Calculated properties

Within r2SCAN, NbMoRhPt (Pmmm) is found to have a density of states at the Fermi energy of 0.48 per eV per atom. La₃CuSi₂ (Pnma) was studied in r2SCAN, where its local magnetic moment on Cu equals 0.04 μB. La₄Ti₃O₁₂ (P1̄) was studied in r2SCAN, where its average Bader volume of La equals 17.7 Å^3, its average Bader volume of Ti equals 6.8 Å^3 and its average Bader volume of O equals 13.0 Å^3. C11H18N2O3S2 (P-1) was studied in r²SCAN+rVV10, where its E_hull equals 167 meV atom⁻¹, its atomisation energy per atom equals 4.45 eV/atom and its crystallographic density D_x equals 1.48 g/cm^3. Within r²SCAN shifted to the HSE06 gap, GdY₃S₆ (P2₁/m) is found to have a static refractive index n(0) of 2.49, an electronic dielectric constant of 6.20, a refractive index at a wavelength of 589 nm of 2.66, a long-wavelength birefringence of 0.027, a Δn at 589 nm of 0.036 and a direct-transition absorption onset at α = 1 × 10⁴ cm⁻¹ of 2.59 eV. Cs₈CmO₆ (P1̄) was studied in r²SCAN+rVV10, where its V/N equals 27.2 A^3/atom. Within r2SCAN, FeCuSb4 (P2/m) is found to have a density of states at the Fermi energy of 0.43 per eV per atom. The 193Ir Mössbauer effect in Li₆Ir₂O₇ (P1̄) was studied in r2SCAN, where its Ir isomer shift δ (vs. Ir metal) equals -0.95 mm/s.